scalar-relativistic r2SCAN predicts that the helium–gold neutral-atom pair in isolation (lowest electronic state found, spin-unrestricted) has a total spin squared ⟨S²⟩ at an interatomic distance of 2.4 Å of 0.75, a total spin squared ⟨S²⟩ at an interatomic distance of 2.6 Å of 0.75 and a total spin squared ⟨S²⟩ at an interatomic distance of 2.8 Å of 0.75.
scalar-relativistic r2SCAN predicts that the strontium–xenon neutral-atom pair in isolation (lowest electronic state found, spin-unrestricted) has a total spin squared ⟨S²⟩ at an interatomic distance of 0.8 Å of 0.00, a total spin squared ⟨S²⟩ at an interatomic distance of 0.9 Å of 0.00, a total spin squared ⟨S²⟩ at an interatomic distance of 1 Å of 0.00, a total spin squared ⟨S²⟩ at an interatomic distance of 1.1 Å of 0.00, a total spin squared ⟨S²⟩ at an interatomic distance of 1.2 Å of 2.01 and a total spin squared ⟨S²⟩ at an interatomic distance of 1.3 Å of 1.00.
scalar-relativistic r2SCAN gives the nickel–tungsten neutral-atom pair in isolation (lowest electronic state found, spin-unrestricted) a total spin squared ⟨S²⟩ at an interatomic distance of 1.4 Å of 6.03, a total spin squared ⟨S²⟩ at an interatomic distance of 1.5 Å of 6.03, a total spin squared ⟨S²⟩ at an interatomic distance of 1.6 Å of 6.03, a total spin squared ⟨S²⟩ at an interatomic distance of 1.8 Å of 6.04 and a total spin squared ⟨S²⟩ at an interatomic distance of 2 Å of 6.10.
scalar-relativistic r2SCAN gives the copper–iodine neutral-atom pair in isolation (lowest electronic state found, spin-unrestricted) a total spin squared ⟨S²⟩ at an interatomic distance of 1.3 Å of 0.00, a total spin squared ⟨S²⟩ at an interatomic distance of 1.4 Å of 0.00, a total spin squared ⟨S²⟩ at an interatomic distance of 1.5 Å of 0.00, a total spin squared ⟨S²⟩ at an interatomic distance of 1.6 Å of 0.00, a total spin squared ⟨S²⟩ at an interatomic distance of 1.8 Å of 0.00 and a total spin squared ⟨S²⟩ at an interatomic distance of 2 Å of 0.00.
scalar-relativistic r2SCAN gives the carbon–barium neutral-atom pair in isolation (lowest electronic state found, spin-unrestricted) a total spin squared ⟨S²⟩ at an interatomic distance of 0.45 Å of 0.00, a total spin squared ⟨S²⟩ at an interatomic distance of 0.5 Å of 0.06, a total spin squared ⟨S²⟩ at an interatomic distance of 0.6 Å of 2.00, a total spin squared ⟨S²⟩ at an interatomic distance of 0.7 Å of 0.00, a total spin squared ⟨S²⟩ at an interatomic distance of 0.8 Å of 0.00 and a total spin squared ⟨S²⟩ at an interatomic distance of 0.9 Å of 0.00.
scalar-relativistic r2SCAN predicts that an isolated pair of neutral S and Hf atoms (lowest electronic state found, spin-unrestricted) has a total spin squared ⟨S²⟩ at an interatomic distance of 2 Å of 0.55.
scalar-relativistic r2SCAN gives an isolated pair of neutral He and Ne atoms (lowest electronic state found, spin-unrestricted) a total spin squared ⟨S²⟩ at an interatomic distance of 0.25 Å of 0.00, a total spin squared ⟨S²⟩ at an interatomic distance of 0.3 Å of 0.00, a total spin squared ⟨S²⟩ at an interatomic distance of 0.35 Å of 0.00, a total spin squared ⟨S²⟩ at an interatomic distance of 0.4 Å of 0.00, a total spin squared ⟨S²⟩ at an interatomic distance of 0.45 Å of 0.00 and a total spin squared ⟨S²⟩ at an interatomic distance of 0.5 Å of 0.00.
scalar-relativistic r2SCAN predicts that an isolated pair of neutral Cl and Zn atoms (lowest electronic state found, spin-unrestricted) has a total spin squared ⟨S²⟩ at an interatomic distance of 0.5 Å of 0.76, a total spin squared ⟨S²⟩ at an interatomic distance of 0.6 Å of 0.75, a total spin squared ⟨S²⟩ at an interatomic distance of 0.7 Å of 0.75, a total spin squared ⟨S²⟩ at an interatomic distance of 0.8 Å of 0.75, a total spin squared ⟨S²⟩ at an interatomic distance of 0.9 Å of 0.75 and a total spin squared ⟨S²⟩ at an interatomic distance of 1 Å of 0.75.
scalar-relativistic r2SCAN predicts that the boron–rhenium neutral-atom pair in isolation (lowest electronic state found, spin-unrestricted) has a total spin squared ⟨S²⟩ at an interatomic distance of 0.2 Å of 0.00, a total spin squared ⟨S²⟩ at an interatomic distance of 0.25 Å of 0.00, a total spin squared ⟨S²⟩ at an interatomic distance of 0.3 Å of 0.00, a total spin squared ⟨S²⟩ at an interatomic distance of 0.35 Å of 0.00, a total spin squared ⟨S²⟩ at an interatomic distance of 0.4 Å of 0.00 and a total spin squared ⟨S²⟩ at an interatomic distance of 0.45 Å of 0.00.
scalar-relativistic r2SCAN gives an isolated pair of neutral Cr and Os atoms (lowest electronic state found, spin-unrestricted) a total spin squared ⟨S²⟩ at an interatomic distance of 0.3 Å of 6.02, a total spin squared ⟨S²⟩ at an interatomic distance of 0.35 Å of 6.01, a total spin squared ⟨S²⟩ at an interatomic distance of 0.4 Å of 0.00, a total spin squared ⟨S²⟩ at an interatomic distance of 0.45 Å of 2.00, a total spin squared ⟨S²⟩ at an interatomic distance of 0.5 Å of 6.01 and a total spin squared ⟨S²⟩ at an interatomic distance of 0.6 Å of 6.01.
scalar-relativistic r2SCAN predicts that the neon–manganese neutral-atom pair in isolation (lowest electronic state found, spin-unrestricted) has a total spin squared ⟨S²⟩ at an interatomic distance of 0.9 Å of 0.76, a total spin squared ⟨S²⟩ at an interatomic distance of 1 Å of 3.77, a total spin squared ⟨S²⟩ at an interatomic distance of 1.1 Å of 3.77, a total spin squared ⟨S²⟩ at an interatomic distance of 1.2 Å of 3.77, a total spin squared ⟨S²⟩ at an interatomic distance of 1.3 Å of 3.80 and a total spin squared ⟨S²⟩ at an interatomic distance of 1.4 Å of 8.81.
scalar-relativistic r2SCAN gives the scandium–thallium neutral-atom pair in isolation (lowest electronic state found, spin-unrestricted) a total spin squared ⟨S²⟩ at an interatomic distance of 1.3 Å of 6.01, a total spin squared ⟨S²⟩ at an interatomic distance of 1.4 Å of 6.01, a total spin squared ⟨S²⟩ at an interatomic distance of 1.5 Å of 6.01, a total spin squared ⟨S²⟩ at an interatomic distance of 1.6 Å of 6.01, a total spin squared ⟨S²⟩ at an interatomic distance of 1.8 Å of 2.04 and a total spin squared ⟨S²⟩ at an interatomic distance of 2 Å of 2.09.
scalar-relativistic r2SCAN gives the hydrogen–xenon neutral-atom pair in isolation (lowest electronic state found, spin-unrestricted) a total spin squared ⟨S²⟩ at an interatomic distance of 2 Å of 0.75, a total spin squared ⟨S²⟩ at an interatomic distance of 2.2 Å of 0.75, a total spin squared ⟨S²⟩ at an interatomic distance of 2.4 Å of 0.75, a total spin squared ⟨S²⟩ at an interatomic distance of 2.6 Å of 0.75 and a total spin squared ⟨S²⟩ at an interatomic distance of 2.8 Å of 0.75.
scalar-relativistic r2SCAN gives the krypton–tellurium neutral-atom pair in isolation (lowest electronic state found, spin-unrestricted) a total spin squared ⟨S²⟩ at an interatomic distance of 3.5 Å of 2.01 and a total spin squared ⟨S²⟩ at an interatomic distance of 3.75 Å of 2.01.
scalar-relativistic r2SCAN gives the scandium–tin neutral-atom pair in isolation (lowest electronic state found, spin-unrestricted) a total spin squared ⟨S²⟩ at an interatomic distance of 2 Å of 0.78, a total spin squared ⟨S²⟩ at an interatomic distance of 2.2 Å of 0.84 and a total spin squared ⟨S²⟩ at an interatomic distance of 2.4 Å of 1.13.
scalar-relativistic r2SCAN predicts that the chlorine–xenon neutral-atom pair in isolation (lowest electronic state found, spin-unrestricted) has a total spin squared ⟨S²⟩ at an interatomic distance of 0.25 Å of 1.55, a total spin squared ⟨S²⟩ at an interatomic distance of 0.3 Å of 3.75, a total spin squared ⟨S²⟩ at an interatomic distance of 0.35 Å of 3.75, a total spin squared ⟨S²⟩ at an interatomic distance of 0.4 Å of 0.76, a total spin squared ⟨S²⟩ at an interatomic distance of 0.45 Å of 0.76 and a total spin squared ⟨S²⟩ at an interatomic distance of 0.5 Å of 3.76.
scalar-relativistic r2SCAN gives an isolated pair of neutral Li and Tc atoms (lowest electronic state found, spin-unrestricted) a total spin squared ⟨S²⟩ at an interatomic distance of 0.35 Å of 2.00, a total spin squared ⟨S²⟩ at an interatomic distance of 0.4 Å of 2.00, a total spin squared ⟨S²⟩ at an interatomic distance of 0.45 Å of 2.01, a total spin squared ⟨S²⟩ at an interatomic distance of 0.5 Å of 2.02, a total spin squared ⟨S²⟩ at an interatomic distance of 0.6 Å of 2.02 and a total spin squared ⟨S²⟩ at an interatomic distance of 0.7 Å of 2.02.
scalar-relativistic r2SCAN predicts that an isolated pair of neutral C and Ca atoms (lowest electronic state found, spin-unrestricted) has a total spin squared ⟨S²⟩ at an interatomic distance of 0.8 Å of 0.00, a total spin squared ⟨S²⟩ at an interatomic distance of 0.9 Å of 0.00, a total spin squared ⟨S²⟩ at an interatomic distance of 1 Å of 0.00, a total spin squared ⟨S²⟩ at an interatomic distance of 1.1 Å of 0.00, a total spin squared ⟨S²⟩ at an interatomic distance of 1.2 Å of 0.00 and a total spin squared ⟨S²⟩ at an interatomic distance of 1.3 Å of 0.00.
scalar-relativistic r2SCAN gives the helium–copper neutral-atom pair in isolation (lowest electronic state found, spin-unrestricted) a total spin squared ⟨S²⟩ at an interatomic distance of 0.6 Å of 0.75, a total spin squared ⟨S²⟩ at an interatomic distance of 0.7 Å of 0.75, a total spin squared ⟨S²⟩ at an interatomic distance of 0.8 Å of 0.75, a total spin squared ⟨S²⟩ at an interatomic distance of 0.9 Å of 0.75, a total spin squared ⟨S²⟩ at an interatomic distance of 1 Å of 0.75 and a total spin squared ⟨S²⟩ at an interatomic distance of 1.1 Å of 0.75.
scalar-relativistic r2SCAN predicts that the zirconium–cesium neutral-atom pair in isolation (lowest electronic state found, spin-unrestricted) has a total spin squared ⟨S²⟩ at an interatomic distance of 0.8 Å of 0.76, a total spin squared ⟨S²⟩ at an interatomic distance of 0.9 Å of 3.76, a total spin squared ⟨S²⟩ at an interatomic distance of 1 Å of 3.76, a total spin squared ⟨S²⟩ at an interatomic distance of 1.1 Å of 3.76, a total spin squared ⟨S²⟩ at an interatomic distance of 1.2 Å of 0.77 and a total spin squared ⟨S²⟩ at an interatomic distance of 1.3 Å of 8.76.
scalar-relativistic r2SCAN predicts that the cadmium–iridium neutral-atom pair in isolation (lowest electronic state found, spin-unrestricted) has a total spin squared ⟨S²⟩ at an interatomic distance of 1.5 Å of 0.76, a total spin squared ⟨S²⟩ at an interatomic distance of 1.6 Å of 0.75, a total spin squared ⟨S²⟩ at an interatomic distance of 1.8 Å of 0.83, a total spin squared ⟨S²⟩ at an interatomic distance of 2 Å of 0.86, a total spin squared ⟨S²⟩ at an interatomic distance of 2.2 Å of 3.78 and a total spin squared ⟨S²⟩ at an interatomic distance of 2.4 Å of 3.78.
scalar-relativistic r2SCAN gives the helium–chromium neutral-atom pair in isolation (lowest electronic state found, spin-unrestricted) a total spin squared ⟨S²⟩ at an interatomic distance of 1.2 Å of 6.30, a total spin squared ⟨S²⟩ at an interatomic distance of 1.3 Å of 12, a total spin squared ⟨S²⟩ at an interatomic distance of 1.4 Å of 12, a total spin squared ⟨S²⟩ at an interatomic distance of 1.5 Å of 12, a total spin squared ⟨S²⟩ at an interatomic distance of 1.6 Å of 12 and a total spin squared ⟨S²⟩ at an interatomic distance of 1.8 Å of 12.
scalar-relativistic r2SCAN gives the helium–osmium neutral-atom pair in isolation (lowest electronic state found, spin-unrestricted) a total spin squared ⟨S²⟩ at an interatomic distance of 0.35 Å of 1.00, a total spin squared ⟨S²⟩ at an interatomic distance of 0.4 Å of 1.00, a total spin squared ⟨S²⟩ at an interatomic distance of 0.45 Å of 1.00, a total spin squared ⟨S²⟩ at an interatomic distance of 0.5 Å of 1.00, a total spin squared ⟨S²⟩ at an interatomic distance of 0.6 Å of 1.00 and a total spin squared ⟨S²⟩ at an interatomic distance of 0.7 Å of 1.00.
scalar-relativistic r2SCAN predicts that the chromium–krypton neutral-atom pair in isolation (lowest electronic state found, spin-unrestricted) has a total spin squared ⟨S²⟩ at an interatomic distance of 1.2 Å of 6.02, a total spin squared ⟨S²⟩ at an interatomic distance of 1.3 Å of 6.02, a total spin squared ⟨S²⟩ at an interatomic distance of 1.4 Å of 6.02, a total spin squared ⟨S²⟩ at an interatomic distance of 1.5 Å of 6.03, a total spin squared ⟨S²⟩ at an interatomic distance of 1.6 Å of 6.05 and a total spin squared ⟨S²⟩ at an interatomic distance of 1.8 Å of 12.